monoclinic gallium(III) oxide, substitutional gold on the gallium site, on the Ga site with 6 O neighbours at a mean 2.00 Å, net spin 1 μB at charge +1 and 0 μB at charge 0 by HISS → ΔQ in the one-dimensional configuration coordinate diagram (+1/0) 2.45 amu^½ Å, largest shift in atomic position between the relaxed +1 and 0 charge states 0.32 Å
α-aluminum oxide, nickel interstitial, net spin 1 μB at charge +3 and 2 μB at charge +2 by r²SCAN → ΔQ in the one-dimensional configuration coordinate diagram (+3/+2) 1.33 amu^½ Å, largest shift in atomic position between the relaxed +3 and +2 charge states 0.12 Å
quartz (silica) (P3<sub>2</sub>21), tin–sulfur defect pair (Sn<sub>Si</sub>–S<sub>O</sub>), net spin 1 μB at charge +3 and 0 μB at charge +2, in a metastable form at charge +3 by HISS (remark: it has rearranged away from the named sites; one charge is never the lowest (negative U); an unsure charge correction) → ΔQ in the one-dimensional configuration coordinate diagram (+3/+2) 4.15 amu^½ Å, largest shift in atomic position between the relaxed +3 and +2 charge states 0.31 Å
BN (F-43m), vanadium (V, which isn't a vacancy) on B's site, net spin 0 μB at charge +2 and 1 μB at charge +1 by HISS → ΔQ in the one-dimensional configuration coordinate diagram (+2/+1) 0.56 amu^½ Å, largest shift in atomic position between the relaxed +2 and +1 charge states 0.05 Å
bixbyite In2O3 (Ia-3), As on O's site, net spin 0 μB at charge +3 and 1 μB at charge +2, in a metastable form at charge +3 by r²SCAN (remark: it has rearranged away from the named sites; one charge is never the lowest (negative U)) → ΔQ in the one-dimensional configuration coordinate diagram (+3/+2) 6.72 amu^½ Å, largest shift in atomic position between the relaxed +3 and +2 charge states 1.00 Å
diamond cubic Si (Fd-3m), As on Si's site next to interstitial Si, net spin 0 μB at charge +3 and 1 μB at charge +2 by DD-r2SCAN (remark: one charge is never the lowest (negative U); the pair isn't bound at some charges) → ΔQ in the one-dimensional configuration coordinate diagram (+3/+2) 2.78 amu^½ Å, largest shift in atomic position between the relaxed +3 and +2 charge states 0.47 Å
GaAs (gallium arsenide), vacancy–silicon defect pair (V<sub>Ga</sub>–Si<sub>As</sub>), net spin 0 μB at charge -2 and 1 μB at charge -3 by r²SCAN (remark: the pair isn't bound at some charges) → ΔQ in the one-dimensional configuration coordinate diagram (-2/-3) 2.03 amu^½ Å, largest shift in atomic position between the relaxed -2 and -3 charge states 0.16 Å
baddeleyite-type hafnia, copper–scandium defect pair (Cu<sub>i</sub>–Sc<sub>Hf</sub>), net spin 0 μB at charge 0 and 1 μB at charge -1, in a metastable form at charge 0 by HISS (remark: one charge is never the lowest (negative U)) → ΔQ in the one-dimensional configuration coordinate diagram (0/-1) 3.16 amu^½ Å, largest shift in atomic position between the relaxed 0 and -1 charge states 0.19 Å